Si(001)–Si₄O₅N₂ interface, Si atom (bonded to 4 O at 1.59 to 1.78 Å; 1.7 Å from the defect's centre; 4.7 Å into the amorphous Si4O5N2 from the interface) at an N vacancy (charge +1; 3.7 Å into the amorphous Si4O5N2 from the interface) in a stack by PBEsol ΔSCF on HSE06 geometries (remark: atoms' shifts narrowly missed their lab check; one small model of the interface; atoms move off their sites; a final state kept from drawing electrons into an empty level; the frozen core made Si's shifts 12% too large in test molecules) => Si 2p core-level shift (CLS) referenced to the same atom in the defect-free cell 1.61 eV, Si 2p chemical shift due to initial-state effects, relative to the same atom in the defect-free system 1.60 eV, final-state (screening) contribution to the Si 2p binding energy shift relative to the same atom in the defect-free structure 0.01 eV
tetragonal (P42/nmc) HfO2 with Ba on 3.12% of the cation sites and compensating vacancies on 1.56% of the O sites, clamped to the polar phase's (111) plane at +3% biaxial strain, in its own lowest orientation, one quasi-random Hf31BaO63 cell by r2SCAN+rVV10 (remark: the tetragonal cell is distorted, and is tetragonal only on average) => effective coordination number (ECN) of Ba 8.1, mean bond length at Ba sites 2.651 Å, effective coordination number (ECN) of Hf 6.4, mean bond length at Hf sites 2.127 Å, effective coordination number (ECN) of O 3.2, mean bond length at O sites 2.131 Å
alpha-alumina, V_O-N_O pair, charge +2, spin 1/2, about C1 symmetry, nucleus: Al with 4 O at 1.75 to 1.96 Å and 1 N at 1.86 Å, 1.86 Å from the atom with the most spin by r2SCAN on HSE06 geometries => spin density integrated over the atom's Voronoi cell -0.006 electrons
aqueous-phase Si–C scission by F⁻ in the Si(OH)₃-CH₂SiH₃ cluster model of SiC or SiCO, associative pathway, 3 additional explicit waters, etchant concentration 1 mol/L by ωB97M-V/SMD//B3LYP-D4 (remark: this method missed its lab check) => E_elec(RC) rel. to isolated reactants -60.5 kJ mol⁻¹, electronic energy of the first transition state (Si-F bond formation) relative to the separated reactants -29.9 kJ mol⁻¹, adduct-intermediate electronic energy measured from the reactants at infinite separation -39.1 kJ mol⁻¹, relative electronic energy of transition state 2 (Si-C scission and H transfer, separated reactants as zero) 69.0 kJ mol⁻¹, electronic energy of the exit-channel complex relative to the separated-reactant asymptote -117.8 kJ mol⁻¹
H/Si(100)-(2×1) with one H at each end of every dimer, reaction Si-H* + SiH4 → Si-SiH3* + H2 (ligand exchange on a hydrogen-ended surface), 1.18 nm² surface cell by transition-state theory on HSE06-D3(BJ)//r2SCAN+rVV10 with a CCSD(T) cluster correction (remark: not checked against measurements) => decadic logarithm of the unimolecular rate constant (s⁻¹) for reaction of the adsorbed complex at 300 °C -13.3, decadic logarithm of the unimolecular rate constant (s⁻¹) for reaction of the adsorbed complex at 400 °C -9.6
polar orthorhombic (Pca21) Hf0.5Zr0.5O2 with Y on 6.25% of the cation sites and F on 3.12% of the anion sites, stress-free, one quasi-random Hf15Zr15Y2O62F2 cell by r2SCAN+rVV10 (remark: not checked against measurements) => K_VRH 215 GPa, shear modulus (Voigt–Reuss–Hill average) 110 GPa
rutile-type iridium oxide, r2SCAN lattice parameters and atomic positions by PBEsol + Boltzmann transport with a constant mean free path (remark: not checked against measurements) => [ρ(B) − ρ(0)]/ρ(0) (orbital, B ⊥ J, mean of three axes, Bλ = 100 T nm) 0.22 %, [ρ(B) − ρ(0)]/ρ(0) (orbital, B ⊥ J, mean of three axes, Bλ = 1000 T nm) 11 %, orbital Δρ/ρ (B ∥ I, three-axis average, Bℓ = 100 T nm) 0.10 %, orbital Δρ/ρ (B ∥ I, three-axis average, Bℓ = 1000 T nm) 6.0 %
the gas-phase ligand exchange TiBr4 + SiH(CH3)3 → TiHBr3 + SiBr(CH3)3 by ωB97X-D3(BJ) => S(products) − S(reactants) at 298 K and 1 bar 19.6 J/(mol K), zero-point vibrational energy contribution to the heat of reaction -3.7 kJ mol⁻¹
clean RuAl(110) surface after uptake of 1.0 I atoms/nm², surface unit cell of 1.00 nm² by RPBE//r2SCAN+rVV10 (remark: its electronic state is in doubt; r2SCAN+rVV10 missed its lab check on level shifts; r2SCAN+rVV10's magnetism here may be an artefact) => work function Φ 4.55 eV, ΔΦ relative to the unmodified surface -0.03 eV
MoOBr2 adsorbed on Mo(111) by RPBE//rev-vdW-DF2 (remark: the same calculation in rev-vdW-DF2 missed its lab check) => adsorption energy ΔE_ads (exothermic negative) -5.03 eV, E_form using solid Mo and HBr, H₂O and H₂ gases as references -4.62 eV
layer-doped t-HfO₂ (P42/nmc, Al cation fraction 12.5%, adjacent cation planes parallel to the polar phase's ac plane filled in succession, charge compensated by vacancies on 3.12% of the O sublattice), Hf₂₈Al₄O₆₂ cell at its equilibrium lattice parameters by hybrid DFT (HSE06) (remark: not checked against measurements; the tetragonal cell is distorted, and is tetragonal only on average) => average high-frequency dielectric constant ε∞ 4.27
clean (110) facet of W, reaction [C2H3O2]* + HfCp2Me2 → Me* + [C2H3O2]Hf(C5H5)2Me* (HfCp2Me2 = bis(cyclopentadienyl)dimethylhafnium) at a full inhibitor layer of acetic acid (bound by AcOH → C2H3O2* + ½ H2; 7.4 per nm²), less one molecule per cell,, 1.48 nm² surface unit cell by rev-vdW-DF2//r2SCAN+rVV10 (remark: not checked against measurements; from a constrained structure, not a true saddle) => transition-state level, with the zero of energy at the separated reactants 3.74 eV, ETS − EIS, with the adsorbed state as initial state (IS) 4.15 eV
[Ce(OH)₄(H₂O)₂](aq) (distorted Oh, singlet) → [Ce(OH)₄(H₂O)](aq) (TBP, singlet), H₂O(l) used to balance the equation by ωB97M-V/SMD//B3LYP-D4 with no outer waters (remark: not checked against measurements) => ΔG°(25 °C) 9.0 kJ mol⁻¹
beta-gallium oxide, point defect Cᵢ, energetically preferred configuration in each charge state by DFT (r2SCAN) (remark: not checked against measurements) => E(2+/0) - E_VBM 2.46 eV, pressure coefficient of ε(+2/0) − EV 6 meV/GPa, ∂(E_CBM − ε(+2/0))/∂P 39 meV/GPa
low-density amorphous InGaZnO₄ (5.24 g/cm³), O atom (bonded to 1 In and 2 Ga; 2.91 Å from the defect) at an O vacancy holding one H (charge +1; as H on metal; the missing O was bonded to 1 Ga and 2 Zn; nearest metals Ga at 1.9 Å, Zn at 2.1 Å, Zn at 2.2 Å, Zn at 3.0 Å and Ga at 3.0 Å) by HSE06 on r2SCAN geometries (remark: such values missed their lab check; a learned potential made the glass; includes a lasting rearrangement of the glass) => ¹⁷O quadrupolar coupling constant C_Q 6.13 MHz
the Si vacancy on Pt-terminated I4/mmm Pt2Si(101), ideal cut, lowest-energy termination by DFT (r2SCAN) (remark: not checked against measurements; a lower path may exist; this ideal face wouldn't be stable in equilibrium) => Vineyard attempt frequency across [010] 96 THz, abs(ν‡), imaginary mode at the transition state, across [010] 3.6 THz
gas-phase Br-loss channel [BClBr]⁺ → [BCl]⁺ + Br by ωB97M-V//ωB97X-D3(BJ) (remark: not checked against measurements) => dissociation energy at 0 K 5.35 eV
low-k organosilicate glass (SiCOH) with a 1:1 CH3:Si ratio (Si₂₂C₂₂O₃₃H₆₆ supercell), reaction Si-CH3 + HCl → Si-Cl + CH4 of one molecule with one Si-CH3 bond, one bond picked for low TS energy, initial length 1.84 Å, attacked Si coordination: 3 O + 1 C, leaving C coordination: 3 H + 1 Si (111°, 111°, 112° to the bond), values for the product by r2SCAN+rVV10 (remark: the glass is a bond-switching model) => Si–Cl distance (attacked atom to the molecule's Cl) 2.04 Å
amorphous In-Ga-Zn oxide (In:Ga:Zn = 2:2:1), O atom (bonded to 1 In and 2 Ga; 3.66 Å from the defect) at interstitial H (charge -1; as a hydroxyl; nearest metals Ga at 2.4 Å, Zn at 2.6 Å, Zn at 2.6 Å, In at 2.8 Å and Ga at 2.9 Å) by HSE06 on r2SCAN geometries (remark: such values missed their lab check; a learned potential made the glass; it may ionize in a larger cell; metals trap two of the electrons, and in HSE06 such forms are almost never as stable as charge +1) => ¹⁷O quadrupolar coupling constant C_Q 3.88 MHz
SiBr₂N(CH₃)₂/C49-TiSi₂(021) (Si-terminated, a < c < b) by rev-vdW-DF2 (remark: some starts fell apart, so it may be short-lived) => net Bader charge of the adsorbate -0.63 e, ΔΦ_ads at an area of 1.36 nm² per adsorbate -0.38 eV, wavenumber of the stiffest harmonic adsorbate mode 3032 cm-1
dipolar dissociation (DD) channel e⁻ + ZrOI₂ → I⁻ + [ZrOI]⁺ + e⁻ (gas phase) by ωB97M-V//ωB97X-D3(BJ) (remark: not checked against measurements) => thermodynamic threshold energy at 0 K 7.72 eV
isolated Ag adatom on single-layer MoS₂ by r2SCAN+rVV10 (remark: this method missed its lab check on metal adatoms) => adsorption energy referenced to the isolated gas-phase atom (negative if bound) -0.865 eV
Ba-substituted m-phase ZrO₂ (P21/c) with a Ba cation fraction of 9.38% and a compensating O-vacancy fraction of 4.69%, zero external stress, random alloy modelled by one Zr₂₉Ba₃O₆₁ SQS by r2SCAN+rVV10 (remark: not checked against measurements; the polar phase is strongly distorted) => energy referenced to the polar Pca21 structure 13.6 meV per formula unit
a parallel bilayer of MoSe2 sliding from AbA BcB to AbA CaC stacking, under a vertical pressure of 2 GPa, sites lettered from the bottom, anions in capitals by DFT (LDA) (remark: the same calculation in r2SCAN+rVV10 missed its lab check) => width of a shear domain wall in the Frenkel–Kontorova model 2.62 nm
interstitial H in a non-crystalline In-Ga-Zn mixed oxide (In:Ga:Zn = 5:1:6 by moles of metal) by hybrid DFT (HSE06) (remark: a learned potential made the glass; the activation energy is too high, to judge by measurements) => standard deviation over samples of the long-range migration barrier from the deepest site, charge +1 0.08 eV
V_O in a-In-Ga-Zn-O (In:Ga:Zn = 1:2:1), average over samples, Fermi energy at the conduction band bottom, with respect to ½O₂ by DFT (r2SCAN) (remark: a learned potential made the glass; not checked against measurements) => formation energy at the most stable site in charge state +2 2.17 eV, formation energy at the most stable site in charge state 0 2.75 eV
Ti(CH3CH(CH3)O)3(NH) adsorbed on N/Ti-terminated TiN(100) by RPBE//rev-vdW-DF2 (remark: the same calculation in rev-vdW-DF2 missed its lab check) => formation energy referenced to solid Ti and gas-phase CH₄, H₂O, NH₃ and H₂ 4.43 eV
gas-phase ion-pair formation e⁻ + SiMe3(StBu) → SiMe2(StBu)⁺ + CH3⁻ + e⁻ by r2SCAN-D4//ωB97X-D3(BJ) (remark: not checked against measurements) => thermodynamic threshold energy at 0 K 9.51 eV
4H-silicon carbide (P6₃mc), point defect Pt_Si, 4H, Si(h) site, charge state -1, 3 unpaired electrons, free-carrier scattering neglected, directionally averaged by HSE06 (partly with r2SCAN force constants) + T-matrix and Boltzmann transport (remark: the same calculation in r2SCAN missed its lab check on dopants that give free carriers; the defect's scattering is probably a little low; leaves out scattering by the defect's spin or reorientation; from a small supercell, whose images affect the defect strongly) => defect concentration nd that lowers κL by 10% at 300 K 1.6e+18 cm^-3, defect concentration nd that lowers κL by 50% at 300 K 3.1e+19 cm^-3
O vacancy with added N near the amorphous HfO₂/amorphous InGaZn₄O₇ interface, 2.7 Å from interface 1 on the amorphous InGaZn₄O₇ side by hybrid DFT (HSE06) (remark: one site in one model) => net spin moment, q = -1 0.00 Bohr magnetons, shortest interatomic distance from the N atom to a bonded neighbour, Ga, charge state -1 1.832 Å, Q(N) from IAO analysis, charge state -1 -1.53 e
Co(PF₃) adspecies on the Si termination of CoSi₂(111) by optB88-vdW//rev-vdW-DF2 (remark: the same calculation in rev-vdW-DF2 missed its lab check) => E_form using solid Co and HF, PH₃ and H₂ gases as references -3.51 eV
clean GaAs(110), reaction Si (adatom) + Ga (top layer) → Si (top layer) + Ga (adatom) (an adatom's exchange into the top layer), 1.35 nm² cell by RPBE//r2SCAN+rVV10 (remark: not checked against measurements) => reaction energy, E(products) − E(reactants) -1.00 eV, ΔEr (product at best site found) -0.96 eV